Computed values

Crystal, Case, Functional, Remark, Result
the aqueous cleavage of the Si-O bond of Si(CH3)2(OH)-OSiH3 (a cluster model of a low-k organosilicate) by F⁻, "3 further explicit waters, etchant at 1 mol/L, associative path", ωB97M-V/C-PCM//B3LYP-D4, this method missed its lab check, "G_rel of the reactant complex (RC) at 25 °C, with the infinitely separated reactants set to zero 26.8 kJ/mol; G(TS1) − G(separated reactants) for Si–F formation at 25 °C 62.6 kJ/mol; Gibbs energy of the addition intermediate at 25 °C measured from the isolated reactants 61.5 kJ/mol; ΔG‡(TS2) with respect to the separated reactants for Si–O bond scission at 25 °C 73.6 kJ/mol; relative free energy of the product complex (PC) at 25 °C, with the sum of the isolated reactants set to zero 35.7 kJ/mol"
"aqueous oxidation of the Si-Si bond of Si(OH)-Si at a corner of a ten-atom cage cut from silicon and capped with H, as on a (111) face (a cluster model of silicon) by HO2⁻", "microsolvated by 3 additional H2O, c(etchant) = 1 mol/L, oxidation in multiple steps", LC-ωPBE-D3(BJ)/SMD//B3LYP-D4, this method missed its lab check, "G_rel of the reactant complex (RC) at 25 °C, with the infinitely separated reactants set to zero -6.8 kJ/mol; G(TS1) − G(separated reactants) for Si–O formation at 25 °C 33.2 kJ/mol; Gibbs energy of the addition intermediate at 25 °C measured from the isolated reactants 19.6 kJ/mol; Gibbs energy at 25 °C of the second activated complex (formation of Si–O, scission of Si–Si and O–O, transfer of hydrogen) taking the separated reactants as zero 44.2 kJ/mol; relative free energy of the product complex (PC) at 25 °C, with the sum of the isolated reactants set to zero -496.9 kJ/mol"
aqueous cleavage of the Ge-S bond of Ge(OH)3-SGeH3 (a cluster model of sulfur-passivated germanium) by HCl, "1 M pre-complexed etchant, +3 explicit H2O, associative route", ωB97M-V/SMD//B3LYP-D4, this method missed its lab check, "G_rel of the reactant complex (RC) at 25 °C, with the infinitely separated reactants set to zero 12.0 kJ/mol; Gibbs energy of activation for TS1 measured from the separated reactants (Ge-Cl formation and H transfer, 25 °C) 74.5 kJ/mol; Gibbs energy of the addition intermediate at 25 °C measured from the isolated reactants 70.7 kJ/mol; relative free energy of the product complex (PC) at 25 °C, with the sum of the isolated reactants set to zero 28.3 kJ/mol"
"aqueous cleavage of the Zn-O bond of Zn(OH)(H2O)2-OZn(OH)(H2O)2 (a cluster model of an oxide of In, Ga, Zn or Sn, such as IGZO or ITO) by water", "extra explicit H2O: 3, medium: pure water, reaction: hydrolysis", ωB97M-V/C-PCM//B3LYP-D4, "this method missed its lab check; includes the metal's uptake of water; the metal may hold too few waters; forms with a further bridge, which can be much lower, were left out", "G_rel of the reactant complex (RC) at 25 °C, with the infinitely separated reactants set to zero -16.9 kJ/mol; transition-state Gibbs energy with respect to the separated reactants (Zn–O scission, 25 °C) 18.3 kJ/mol; relative free energy of the product complex (PC) at 25 °C, with the sum of the isolated reactants set to zero 0.2 kJ/mol"
"the aqueous cleavage of the Sn-O bond of Sn(OH)3-OGa(OH)2(H2O) (a cluster model of an oxide of In, Ga, Zn or Sn, such as IGZO or ITO) by HF with H3O⁺", "3 further explicit waters, etchant at 1 mol/L, its parts already together, a path on which the metal first binds the new group", PBE0-D3(BJ)/SMD//B3LYP-D4, "this method missed its lab check; includes the metal's uptake of water; the metal may hold too few waters; forms with a further bridge, which can be much lower, were left out", "G_rel of the reactant complex (RC) at 25 °C, with the infinitely separated reactants set to zero -75.2 kJ/mol; G(TS1) − G(separated reactants) for Sn–F formation at 25 °C -40.8 kJ/mol; free energy of intermediate 1 (bond not yet cleaved, new ligand other than water bound to the metal) at 25 °C with respect to the separated reactants -107.1 kJ/mol; ΔG of the second intermediate vs. separated reactants (bond intact, new ligand other than H2O on the metal, 25 °C) -59.1 kJ/mol; TS3 free energy vs. free reactants (Sn-O bond rupture, 25 °C) -59.8 kJ/mol; relative free energy of the product complex (PC) at 25 °C, with the sum of the isolated reactants set to zero -101.0 kJ/mol"
aqueous cleavage of the B-N bond of B(NH2)(OH)-NHB(NH2)2 (a cluster model of boron nitride) by OH⁻, "associative pathway, 3 additional explicit waters, etchant concentration 1 mol/L", DLPNO-CCSD(T)/CBS//B3LYP-D4 plus ωB97M-V/SMD solvation, this method missed its lab check, "G_rel of the reactant complex (RC) at 25 °C, with the infinitely separated reactants set to zero 23.0 kJ/mol; G(TS1) − G(separated reactants) for B–O formation at 25 °C 86.9 kJ/mol; G_rel of the 1st intermediate (adduct, T = 25 °C, referenced to separated reactants) 42.4 kJ/mol; Gibbs free energy of the second transition state (H transfer) relative to the separated reactants at 25 °C 66.1 kJ/mol; free energy of intermediate 2 (an adduct) with respect to the isolated reactants at 25 °C 54.8 kJ/mol; TS3 free energy vs. free reactants (B-N bond rupture, 25 °C) 59.7 kJ/mol"
Si-N bond-breaking step in wet etching of SiBN (modeled by the Si(OH)3-NHBH2 cluster) by liquid water, "associative mechanism, in pure water, 3 extra water molecules treated explicitly", ωB97M-V/C-PCM//B3LYP-D4, this method missed its lab check, "G_rel of the reactant complex (RC) at 25 °C, with the infinitely separated reactants set to zero 11.0 kJ/mol; Gibbs energy of the addition intermediate at 25 °C measured from the isolated reactants 102.5 kJ/mol; Gibbs free energy of TS2 (Si–N bond cleavage with H transfer) relative to the separated reactants at 25 °C 118.1 kJ/mol; relative free energy of the product complex (PC) at 25 °C, with the sum of the isolated reactants set to zero -28.9 kJ/mol"
reaction in which HOCl oxidizes the Si-Si bond of the silicon model cluster SiH2(SiH3)-SiH3 in water, "one-step oxidation pathway at c_etchant = 1 M, model with 3 additional explicit H₂O", PBE0-D3(BJ)/SMD//B3LYP-D4, this method missed its lab check, "G_rel of the reactant complex (RC) at 25 °C, with the infinitely separated reactants set to zero 29.4 kJ/mol; Gibbs energy of the transition state relative to the separated reactants (2 Si-O bonds form, Si-Si breaks, O-Cl breaks and 2 H transfers, 25 °C) 96.9 kJ/mol; relative free energy of the product complex (PC) at 25 °C, with the sum of the isolated reactants set to zero -378.6 kJ/mol"
the aqueous cleavage of the Si-Si bond of SiH3-SiH3 (a cluster model of silicon) by water, "3 further explicit waters, in pure water, direct path with no adduct", PBE0-D3(BJ)/SMD//B3LYP-D4, this method missed its lab check, "G_rel of the reactant complex (RC) at 25 °C, with the infinitely separated reactants set to zero 17.0 kJ/mol; Gibbs energy of the first transition state relative to the separated reactants (Si-O forms, Si-Si breaks and 2 H transfers, 25 °C) 127.3 kJ/mol; ΔG(INT) relative to isolated reactants (bond cleaved, new group on central atom, T = 25 °C) 104.8 kJ/mol; relative free energy of the product complex (PC) at 25 °C, with the sum of the isolated reactants set to zero -38.2 kJ/mol"
the aqueous cleavage of the Si-O bond of Si(CH2Cl)(OH)2-OSiH3 (a cluster model of a low-k film or a silane's monolayer) by HF with H3O⁺, "3 further explicit waters, etchant at 1 mol/L, its parts already together, associative path", ωB97M-V/SMD//B3LYP-D4, this method missed its lab check, "G_rel of the reactant complex (RC) at 25 °C, with the infinitely separated reactants set to zero 21.3 kJ/mol; free energy of activation from the separated reactants to the first transition state at 25 °C (Si–F bond formation with 3 hydrogen transfers) 68.3 kJ/mol; G_rel of the 1st intermediate (adduct, T = 25 °C, referenced to separated reactants) 22.6 kJ/mol; free energy of intermediate 2 (an adduct) with respect to the isolated reactants at 25 °C 42.2 kJ/mol; Gibbs energy ΔG of transition state 3 (hydrogen transfer step) with respect to infinitely separated reactants at 25 °C 43.7 kJ/mol; Int3 adduct free energy vs. free reactants (25 °C) 39.0 kJ/mol"
"aqueous Si–O bond cleavage by H2O, assisted by HF, in the low-k organosilicate model cluster Si(CH3)3-OSiH3", "reactants plus 3 explicit H2O, etchant conc. 1 M, direct non-adduct route", ωB97M-V/SMD//B3LYP-D4, this method missed its lab check, "G_rel of the reactant complex (RC) at 25 °C, with the infinitely separated reactants set to zero 26.7 kJ/mol; transition-state free energy relative to infinitely separated reactants at 25 °C (new Si–O bond forms as old Si–O bond breaks, with 5 H transfers) 108.2 kJ/mol; relative free energy of the product complex (PC) at 25 °C, with the sum of the isolated reactants set to zero 42.1 kJ/mol"
the aqueous cleavage of the B-O bond of B(OH)2-OSi(OH)3 (a cluster model of borosilicate glass) by H2SO4, "3 further explicit waters, etchant at 1 mol/L, its parts already together, associative path", r²SCAN-D4/SMD//B3LYP-D4, this method missed its lab check, "G_rel of the reactant complex (RC) at 25 °C, with the infinitely separated reactants set to zero 12.7 kJ/mol; free energy of activation from the separated reactants to the first transition state at 25 °C (B–O bond formation with 2 hydrogen transfers) 49.6 kJ/mol; G_rel of the 1st intermediate (adduct, T = 25 °C, referenced to separated reactants) 28.5 kJ/mol; Gibbs energy ΔG at 25 °C of transition state 2 (2 hydrogen transfers) referenced to infinitely separated reactants 40.5 kJ/mol; free energy of intermediate 2 (an adduct) with respect to the isolated reactants at 25 °C 41.4 kJ/mol; TS3 free energy vs. free reactants (B-O bond rupture, 25 °C) 55.8 kJ/mol"